Li2MnV2O7 (Cmcm) by DFT-r2SCAN => max. atomic spin moment m_s 4.490 Bohr magnetons